DFT results

We ran r2SCAN on KScHf2O6 (space group Amm2) (at 10 GPa) and found that its distance from scandium to the furthest atom in its first coordination sphere is 1.985 angstrom and its relative change in volume ΔV/V0 is -5.641 %. When monoclinic Al4ScYN6 (space group Cm) ((001) biaxial strain, ε = +1.5%) is calculated with r2SCAN, the distance from scandium to the furthest atom in its first coordination sphere is 2.217 angstrom and the strain along the (001) plane normal is -2.287 %. We ran r2SCAN on Sc2AlN3 (space group Immm) (+0.5% biaxial strain in the (001) plane) and found that its distance from scandium to the furthest atom in its first coordination sphere is 2.249 angstrom and its strain along the (001) plane normal is -0.206 %. When orthorhombic GaScYN3 (space group Imm2) (at p = 10 GPa) is calculated with PBEsol, the distance from scandium to the furthest atom in its first coordination sphere is 2.295 angstrom and the relative change in volume ΔV/V0 is -4.668 %. When monoclinic AlSc5N6 (space group C2/m) (-1% uniaxial strain parallel to [100]) is calculated with PBE, the distance from scandium to the furthest atom in its first coordination sphere is 2.310 angstrom and the mean transverse strain ε_trans is 0.219 %. We ran PBE on monoclinic Cd2ScKF8 (space group Cm) (+0.75% uniaxial strain parallel to [010]) and found that its distance from scandium to the furthest atom in its first coordination sphere is 2.093 angstrom. When wolframite-type scandium tantalate (-0.5% uniaxial strain parallel to [100]) is calculated with PBE, the distance from scandium to the furthest atom in its first coordination sphere is 2.189 angstrom and the mean transverse strain ε_trans is 0.192 %. When ScMnNi2P2 (space group Pmn21) is calculated with PBEsol, the distance from scandium to the furthest atom in its first coordination sphere is 2.815 angstrom.